Within r²SCANh, Hg6Cd2ZrTi7O24 in R3 is found to have a formation energy of -2.22 eV per atom.

lead chromate in I4$_1$/a was studied in r2SCAN, where its formation energy equals -1.76 eV per atom. Experiment gives PbCrO4 (P21/c) a formation enthalpy of -225.2 kcal/mol (single crystal, 298 K).

ZnWO4 in P2/c was studied in r2SCAN, where its formation energy equals -2.14 eV per atom. In experiments on it, the formation enthalpy is -1230.9 kJ/mol (monoclinic, 298 K).

Within r2SCAN, bismuth niobate in P2/c is found to have a formation energy of -2.29 eV per atom.

ScRu3B in Pm-3m was studied in r2SCAN, where its formation energy equals -0.33 eV per atom.

Within r2SCAN, Sc2CS in R-3m is found to have a formation energy of -1.55 eV per atom.

MoTe in P63/m was studied in r²SCAN+rVV10, where its formation energy equals -0.24 eV per atom.

thulium monotelluride in Fm$\bar{3}$m was studied in r²SCAN+rVV10, where its formation energy equals -1.41 eV per atom.

Within HSE06, Li2Ti4O9 in P-3c1 is found to have a formation energy of -3.02 eV per atom.

Within r²SCAN+rVV10, 2H-WSe2 in P63/mmc is found to have a formation energy of -0.61 eV per atom. Experiment gives it a formation enthalpy of -185.3 kJ/mol, or -0.6402 eV/atom (298 K).

MgPdSn in F-43m was studied in PBEsol, where its formation energy equals -0.55 eV per atom.

Al2 Co1 Ir1 Ru2 Ti2 in R3m was studied in PBEsol, where its formation energy equals -0.84 eV per atom.

Ge5 Ir3 Y2 in P4/mnc was studied in r2SCAN, where its formation energy equals -0.65 eV per atom.

Sc3Os2IrGe2B in Amm2 was studied in r2SCAN, where its formation energy equals -0.83 eV per atom.

B1 O8 Si1 Ta1 Zr1 in I$\bar{4}$m2 was studied in r2SCAN, where its formation energy equals -3.09 eV per atom.

Bi1 La3 O4 Te1 Th1 in P4mm was studied in HSE06, where its formation energy equals -3.01 eV per atom.

Within r²SCAN+U, Cu$_3$In$_2$CmO$_6$ in C2/m is found to have a formation energy of -1.72 eV per atom.

Within HSE06, Cu2 Rb2 S4 Ti1 in P4$_2$/mcm is found to have a formation energy of -1.20 eV per atom.

Within r2SCAN, Cs1 F4 Mo1 in P2$_1$/c is found to have a formation energy of -2.79 eV per atom.

Nb2 Si1 Te4 in P2$_1$/c (spin-unpolarized) was studied in r²SCAN+rVV10, where its formation energy equals -0.56 eV per atom.

Within r2SCAN, 2H-aluminum nitride is found to have a formation energy of -1.64 eV per atom. Experiment gives AlN (P63mc) a formation enthalpy of -318.4 kJ/mol (wurtzite, 300 K).

GdB3O6 in P-1 was studied in r2SCAN, where its formation energy equals -2.90 eV per atom.

Within r2SCAN, Sr2SiB2O7 in P-421m is found to have a formation energy of -3.01 eV per atom.

CdAlGe3Si3AsSe in R3m was studied in r2SCAN, where its formation energy equals -0.11 eV per atom.